crystal	symmetry	theory	result
tetragonal NiPd₂Zn	#139	r²SCAN	interband contribution to ε2 at 3 eV 11; interband contribution to ε2 at 5 eV 4.9
orthorhombic Y₆Ir₅Zn	#71	r²SCAN	interband contribution to ε2 at 0.5 eV 115; interband contribution to ε2 at 0.75 eV 74; interband contribution to ε2 at 1 eV 43; interband contribution to ε2 at 1.25 eV 26; interband contribution to ε2 at 1.5 eV 16; interband contribution to ε2 at 2 eV 9.0
tetragonal ordered Ag₃In₀.₅Ga₀.₅	#123	r²SCAN	interband contribution to ε2 at 3 eV 5.4; interband contribution to ε2 at 5 eV 3.8
tetragonal Pt₂SbS₄	#88	r²SCAN	interband contribution to ε2 at 3 eV 20; interband contribution to ε2 at 5 eV 9.0
tetragonal ScNi₄Cu₂	#139	r²SCAN	interband contribution to ε2 at 3 eV 14; interband contribution to ε2 at 5 eV 7.4
La2PdZn5	Cmcm	r²SCAN	interband contribution to ε2 at 0.5 eV 101; interband contribution to ε2 at 0.75 eV 74; interband contribution to ε2 at 1 eV 53; interband contribution to ε2 at 1.25 eV 40; interband contribution to ε2 at 1.5 eV 28; interband contribution to ε2 at 2 eV 15
tetragonal Y₂CrAuC	#123	r²SCAN	interband contribution to ε2 at 3 eV 9.0; interband contribution to ε2 at 5 eV 7.0
orthorhombic BaIrGe₂	#63	r²SCAN	interband contribution to ε2 at 0.5 eV 37; interband contribution to ε2 at 0.75 eV 31; interband contribution to ε2 at 1 eV 33; interband contribution to ε2 at 1.25 eV 25; interband contribution to ε2 at 1.5 eV 19; interband contribution to ε2 at 2 eV 14